Computed values

## tetragonal BeAl2S4 (space group I-4), temperature: 600, bands: hse06, carriers: holes, doping: 19
AMSET without the carriers' screening of phonons (r²SCAN's bands fitted to HSE06's, with spin-orbit coupling) results
hole mobility at 600 K (AMSET): 4 cm²/(V s)
AMSET hole mobility along the second-best axis at 600 K: 5 cm²/(V s)
relative contribution of polar optical phonons to hole scattering in the pure crystal at 600 K: 81 %
Fröhlich scattering rate for holes in the pristine material at 600 K: 218.4 per ps
hole drift mobility μ computed using AMSET at a carrier density of 10¹⁹ cm⁻³ and 600 K: 3 cm²/(V s)
AMSET electrical conductivity at 600 K for a hole concentration of 10¹⁹ cm⁻³: 5 S/cm

## monoclinic Cu2ZnSiTeS3 (space group Cm)
AMSET without the carriers' screening of phonons (r²SCAN's bands fitted to HSE06's, with spin-orbit coupling) results
hole mobility at 600 K (AMSET): 14 cm²/(V s)
AMSET-calculated p-type power factor maximized over carrier concentration at 600 K: 19.0 μW/(cm K²)
AMSET thermopower at 600 K for 10¹⁹ cm⁻³ hole doping: 495 μV/K
ZT_max (p-type, T = 600 K, κ_ph assumed): 0.78
AMSET hole mobility along the second-best axis at 600 K: 7 cm²/(V s)
Fröhlich scattering rate for holes in the pristine material at 600 K: 133.2 per ps

## tetragonal Ag2CdSiTe4 (space group I-42m)
AMSET without the carriers' screening of phonons (r²SCAN's bands fitted to HSE06's, with spin-orbit coupling) results
hole mobility at 600 K (AMSET): 41 cm²/(V s)
AMSET-calculated p-type power factor maximized over carrier concentration at 600 K: 14.7 μW/(cm K²)
AMSET thermopower at 600 K for 10¹⁹ cm⁻³ hole doping: 349 μV/K
ZT_max (p-type, T = 600 K, κ_ph assumed): 0.56
AMSET hole mobility along the second-best axis at 600 K: 42 cm²/(V s)
Fröhlich scattering rate for holes in the pristine material at 600 K: 68.8 per ps

## ZnInPSe (space group R3m)
AMSET without the carriers' screening of phonons (r²SCAN's bands fitted to HSE06's, with spin-orbit coupling) results
hole mobility at 600 K (AMSET): 27 cm²/(V s)
AMSET-calculated p-type power factor maximized over carrier concentration at 600 K: 18.0 μW/(cm K²)
AMSET thermopower at 600 K for 10¹⁹ cm⁻³ hole doping: 383 μV/K
ZT_max (p-type, T = 600 K, κ_ph assumed): 0.54
AMSET hole mobility along the second-best axis at 600 K: 35 cm²/(V s)
Fröhlich scattering rate for holes in the pristine material at 600 K: 102.3 per ps

## orthorhombic Ga4Te3 (space group Pnnm)
AMSET without the carriers' screening of phonons (r²SCAN's bands fitted to HSE06's, with spin-orbit coupling) results
hole mobility at 600 K (AMSET): 82 cm²/(V s)
AMSET-calculated p-type power factor maximized over carrier concentration at 600 K: 6.8 μW/(cm K²)
AMSET thermopower at 600 K for 10¹⁹ cm⁻³ hole doping: 232 μV/K
ZT_max (p-type, T = 600 K, κ_ph assumed): 0.35
AMSET hole mobility along the second-best axis at 600 K: 85 cm²/(V s)
Fröhlich scattering rate for holes in the pristine material at 600 K: 69.4 per ps

## RuSi2 (space group Cmce)
AMSET without the carriers' screening of phonons (r²SCAN's bands fitted to HSE06's, with spin-orbit coupling) results
hole mobility at 600 K (AMSET): 247 cm²/(V s)
AMSET-calculated p-type power factor maximized over carrier concentration at 600 K: 8.8 μW/(cm K²)
AMSET thermopower at 600 K for 10¹⁹ cm⁻³ hole doping: 175 μV/K
ZT_max (p-type, T = 600 K, κ_ph assumed): 0.40
AMSET hole mobility along the second-best axis at 600 K: 247 cm²/(V s)
Fröhlich scattering rate for holes in the pristine material at 600 K: 30.9 per ps

## rock-salt CdS (space group Fm-3m), temperature: 600, bands: hse06, carriers: holes, doping: 21
AMSET without the carriers' screening of phonons (r²SCAN's bands fitted to HSE06's, with spin-orbit coupling) results
hole mobility at 600 K (AMSET): 13 cm²/(V s)
AMSET hole mobility along the second-best axis at 600 K: 13 cm²/(V s)
relative contribution of polar optical phonons to hole scattering in the pure crystal at 600 K: 91 %
Fröhlich scattering rate for holes in the pristine material at 600 K: 252.6 per ps
carrier mobility at 600 K for p-type doping of 10²¹ cm⁻³ (AMSET): 11 cm²/(V s)
p-type conductivity from AMSET at 600 K and a carrier density of 10²¹ cm⁻³: 1772 S/cm

## monoclinic Rb2Mg2S3 (space group C2/m)
AMSET without the carriers' screening of phonons (r²SCAN's bands fitted to HSE06's, with spin-orbit coupling) results
hole mobility at 600 K (AMSET): 0.0 cm²/(V s)
AMSET-calculated p-type power factor maximized over carrier concentration at 600 K: 1.3 μW/(cm K²)
AMSET thermopower at 600 K for 10¹⁹ cm⁻³ hole doping: 537 μV/K
ZT_max (p-type, T = 600 K, κ_ph assumed): 0.07
AMSET hole mobility along the second-best axis at 600 K: 0.0 cm²/(V s)
Fröhlich scattering rate for holes in the pristine material at 600 K: 1673.9 per ps

## tetragonal Zn2SnGeP4 (space group I-4)
AMSET without the carriers' screening of phonons (r²SCAN's bands fitted to HSE06's, with spin-orbit coupling) results
hole mobility at 600 K (AMSET): 88 cm²/(V s)
AMSET-calculated p-type power factor maximized over carrier concentration at 600 K: 56.7 μW/(cm K²)
AMSET thermopower at 600 K for 10¹⁹ cm⁻³ hole doping: 430 μV/K
ZT_max (p-type, T = 600 K, κ_ph assumed): 1.38
AMSET hole mobility along the second-best axis at 600 K: 85 cm²/(V s)
Fröhlich scattering rate for holes in the pristine material at 600 K: 35.4 per ps

## tetragonal BeSiSb2 (space group I-42d)
AMSET without the carriers' screening of phonons (r²SCAN's bands fitted to HSE06's, with spin-orbit coupling) results
hole mobility at 600 K (AMSET): 756 cm²/(V s)
AMSET-calculated p-type power factor maximized over carrier concentration at 600 K: 56.7 μW/(cm K²)
AMSET thermopower at 600 K for 10¹⁹ cm⁻³ hole doping: 322 μV/K
ZT_max (p-type, T = 600 K, κ_ph assumed): 1.74
AMSET hole mobility along the second-best axis at 600 K: 748 cm²/(V s)
Fröhlich scattering rate for holes in the pristine material at 600 K: 4.9 per ps

## ZnInAsTe (space group R3m)
AMSET without the carriers' screening of phonons (r²SCAN's bands fitted to HSE06's, with spin-orbit coupling) results
hole mobility at 600 K (AMSET): 61 cm²/(V s)
AMSET-calculated p-type power factor maximized over carrier concentration at 600 K: 20.4 μW/(cm K²)
AMSET thermopower at 600 K for 10¹⁹ cm⁻³ hole doping: 354 μV/K
ZT_max (p-type, T = 600 K, κ_ph assumed): 0.74
AMSET hole mobility along the second-best axis at 600 K: 61 cm²/(V s)
Fröhlich scattering rate for holes in the pristine material at 600 K: 55.4 per ps

## tetragonal Cu2GaAlTe4 (space group I-4)
AMSET without the carriers' screening of phonons (r²SCAN's bands fitted to HSE06's, with spin-orbit coupling) results
hole mobility at 600 K (AMSET): 91 cm²/(V s)
AMSET-calculated p-type power factor maximized over carrier concentration at 600 K: 27.6 μW/(cm K²)
AMSET thermopower at 600 K for 10¹⁹ cm⁻³ hole doping: 356 μV/K
ZT_max (p-type, T = 600 K, κ_ph assumed): 0.88
AMSET hole mobility along the second-best axis at 600 K: 87 cm²/(V s)
Fröhlich scattering rate for holes in the pristine material at 600 K: 36.6 per ps